First-principles data

BaPtGa$_3$ [I4mm, #107], neutral vacant platinum site (Va$_\text{Pt}$), 25-atom simulation cell, with respect to the elemental phases by HSE06 (remark: doubtful: it includes the strain energy of another functional's geometry) → formation enthalpy 2.45 eV
CsYHgSe$_3$ (110) [Cmcm, #63], film 8.1 angstroms in thickness by PBEsol → ionization potential (IP) 5.27 eV